At the optB88-vdW level, the cesium copper silver arsenide Cs4CuAgAs2 (C2/m) (remark: doubtful: it includes the strain energy of another functional's geometry) shows an alloy formation enthalpy from the Cmcm parent compounds Cs2AgAs and Cs2CuAs of 1.915 meV per atom.